DFT results

compound, symmetry, system, theory, remark, result
LaYAgAl, P4mm, "indium on the aluminum site (In_Al), 1 in 8", r2SCAN+SOC, -, ΔE_sub -0.3 eV
TlCoB₂O₆, R3̄, "rhodium on the cobalt site (Rh_Co), 1 in 4", HSE06, -, calculated largest spacing between adjacent energy levels near the Fermi level 3.025 eV; calculated HOMO-LUMO energy gap ΔEHL 3.025 eV
Rb₂GeClBr₃, Immm, "neutral chlorine vacancy (V_Cl), 35-atom cell", vdW-DF2, doubtful, cell spin magnetic moment 0.332 Bohr magnetons; largest single-site spin moment (m_max) 0.101 Bohr magnetons
PoSe, P4/mmm, -, PBEsol, -, density of states within about 0.4 eV of the Fermi energy 0.639 states/eV per atom; Poisson's ratio (Voigt–Reuss–Hill average) 0.415
AuAl₇, Fm3̄m, "zinc on the aluminum site (Zn_Al) (next to 12 Al), 1 in 56", r2SCAN+rVV10, doubtful, density of states within about 0.4 eV of the Fermi energy 0.346 states/eV per atom
Ta₃Mo₄, -, "(001)-cut slab, about 11 Å thick ({100} on the underlying cubic axes)", PBEsol, -, lattice parameter along the a axis 3.179 angstrom; average nearest-neighbour interatomic distance 2.717 angstrom; separation of the outermost nuclei along the surface normal 9.385 angstrom
ordered GeSe₀.₃₇₅S₀.₁₂₅Te₀.₅, -, two-dimensional crystal, rMS-RPBEl, doubtful, conduction band minimum below the vacuum level 3.4 eV
Al₃PAs₂(110), Cmc2₁, 11.9 Å film, r2SCAN, -, γ_surf 0.9 J m-2
LiSc₂NbO₆, R3, "tungsten on the niobium site (W_Nb), 1 in 4", r2SCAN+D3(BJ)-ATM, "doubtful: differences from other cells or methods may come from unequal k-meshes, smearings or other settings", largest single-site spin moment (m_max) 0.406 Bohr magnetons
MgPt₂Si₂(100), C2/m, 9.9 Å film, r2SCAN-L, doubtful: it includes the strain energy of another functional's geometry, γ_surf 1.2 J m-2
Rh₂NiZn₃(101̄0), P3̄m1, 10.8 Å film, PBEsol, -, calculated bandgap 0.0 eV
Pd₃Sb₂S₂, I2₁3, "neutral palladium-on-antimony antisite (Pd_Sb), 28-atom cell", r2SCAN, "doubtful: the cells may differ in a second way, such as a distortion that only some of them made, so their differences needn't come from the stated change", displacement d_max of the most displaced host atom 0.591 angstrom